Computed values

Calculations on La2Ir3GaGe4 (P-4m2, tetragonal) with r2SCAN yield a 5d orbital population per La atom (occupied states) of 2.1, an occupied La 5d band center relative to the Fermi level of -2.70 eV, a 4f orbital population per La atom (occupied states) of 0.2, an occupied La 4f band center relative to the Fermi level of -1.77 eV, a 5d orbital population per Ir atom (occupied states) of 8.1 and an occupied Ir 5d band center relative to the Fermi level of -2.68 eV.

With r²SCAN+U, we obtain for BaFeCr2O8 (C2/m, monoclinic) a mean-field transition temperature TMF of 48 K and a θCW of 47 K.

Calculations on Ba2Ca3Si7 (P-62m, hexagonal) with r2SCAN yield an interband ε2 at 3 eV of 18 and an interband ε2 at 5 eV of 7.9.

Calculations on EuPd2P2 (I4/mmm, tetragonal) with r²SCAN+U yield a mean combined spin moment of each Eu atom and the polarization it induces of 6.97 Bohr magnetons.

Calculations on BaMg9Ga2 (I4_1/amd, tetragonal) with r2SCAN yield an energy width ΔE of the hyperbolic window of 0.00 eV and an interband ε2 averaged over 800–2500 nm of 64.

Calculations on Ca2Ru2CAs2 (C2/m, monoclinic) with r2SCAN yield a size of the As NMR quadrupolar coupling CQ of 53.0 MHz and a highest nuclear quadrupole resonance frequency of arsenic of 28.3 MHz.

Calculations on Gd5Ru19P12 (P-62m) with r2SCAN yield a modulus of rigidity (G) of 94.8 GPa, a Young modulus of 249 GPa, a Poisson's coefficient ν of 0.31, a calculated density of 9.54 g/cm3, a hydrostatic bulk modulus of 219 GPa and an elastic anisotropy (universal index) of 0.27.

With r²SCAN+rVV10, we obtain for KZnAuTe2 (Cmme, orthorhombic) a main component Vzz of the EFG tensor at K of 1.27 ×10²¹ V/m², a potassium electric field gradient (EFG) asymmetry parameter of 0.54, a size of the K NMR quadrupolar coupling CQ of 1.85 MHz, a highest nuclear quadrupole resonance frequency of potassium of 0.968 MHz, a main component Vzz of the EFG tensor at Zn of -1.05 ×10²¹ V/m² and a zinc electric field gradient (EFG) asymmetry parameter of 0.22.

With r2SCAN, we obtain for rock-salt ZrN (Fm-3m) an average partial charge on zirconium by Bader partitioning of 1.98 e and an average partial charge on nitrogen by Bader partitioning of -1.98 e.

With r²SCAN+U, we obtain for CoO2 (cobalt(IV) oxide) (Pbcn, orthorhombic) a wavelength of the dip in reflectivity of 570 nm and a minimum reflectance of the dip of 28 %.

With r²SCAN shifted to the HSE06 gap, we obtain for Bi2MoO6 (Pbca, orthorhombic) a zero-frequency electronic refractive index of 2.74, a high-frequency dielectric constant of 7.51, a refractive index n (λ = 589 nm) of 3.13, a long-wavelength Δn of 0.035, a 589 nm birefringence of 0.459 and a lowest photon energy with direct absorption coefficient α_dir ≥ 1 μm⁻¹ of 1.53 eV.

Calculations on Ba2Ag2CuMgF14 (C2/c, monoclinic) with r2SCAN yield a hull distance of 68 meV atom⁻¹, a crystal binding energy relative to isolated atoms of 3.97 eV atom⁻¹ and a calculated density of 5.18 g/cm3.

With HSE06, we obtain for CeClF3 (C2/m, monoclinic) a theoretical min. direct gap of 2.44 eV and a theoretical band gap including spin-orbit coupling of 2.36 eV.

Calculations on TaV2Co5 (I4/mmm) with r2SCAN yield a CIELAB lightness L* of 79, an a* of 2, a b* coordinate in CIELAB colour space of 0.00 and a chroma in the CIE L*a*b* colour space of 2.

Calculations on Ag3(SeO4)F (P-43m, cubic) with r2SCAN yield an electron effective mass for density of states calculations of 0.35 m_e, a NC (300 K) of 5.1e+18 per cm³, an energy separation between the two lowest conduction bands of 4.63 eV, a hole eff. mass of 2.0 m_e, a DOS effective mass m*_DOS (holes) of 3.8 m_e and an effective density of states at the valence band edge at 300 K of 1.8e+20 per cm³.

Calculations on TiMoSn (I4/mmm) with r2SCAN yield a plasma energy ħω_p of 3.57 eV, a r.m.s. Fermi speed of 3.27 ×10⁵ m/s, a ρ·λ of 14.2 ×10⁻¹⁶ Ω m², a minimum unscreened plasma frequency of 0.47 eV, a maximum plasma energy ħω_p of 4.37 eV and a ρλ product along the best axis of 9.52 ×10⁻¹⁶ Ω m².

Calculations on BiGaTe2 (R-3m, rhombohedral) with r²SCAN+rVV10 yield a C11 of 80.0 GPa, a C12 of 12.1 GPa, a C13 of 25.8 GPa, a C33 of 62.8 GPa, a C44 of 48.2 GPa and a C14 of 20.3 GPa.

With r2SCAN, we obtain for SrLa2F8 (Cm, monoclinic) (remark: elastically unstable) a C46 of 10.5 GPa.

With r²SCAN+rVV10, we obtain for C4H16Cd2O15S (C2/c, monoclinic) a 2p orbital population per O atom (occupied states) of 4.9, an occupied O 2p band centre relative to the VBM of -3.18 eV, a 3p orbital population per S atom (occupied states) of 1.2 and an occupied S 3p band centre relative to the VBM of -5.92 eV.

With r2SCAN, we obtain for CaLa2InC (P4/mmm, tetragonal) a wavelength of the dip in reflectivity of 410 nm and a minimum reflectance of the dip of 40 %.

Calculations on La4Pt3Zn (Pmm2, orthorhombic) with r2SCAN yield a Pt–Zn nearest-neighbor distance of 2.79 angstrom and a La–Pt nearest-neighbor distance of 2.98 angstrom.

Calculations on Mg2CrO4 (C2/c, monoclinic) with r²SCAN+U yield a Cr–O nearest-neighbor distance of 1.87 angstrom and a Mg–O nearest-neighbor distance of 1.95 angstrom.

Calculations on MoFe4Ni (F-43m) with r2SCAN yield a logarithmic derivative of the magnetic moment with respect to volume of 2.31 and a hydrostatic bulk modulus of 135 GPa.

With r2SCAN, we obtain for BaPdZnIn2 (P4/nmm) a theoretical Eg of 0.0 eV.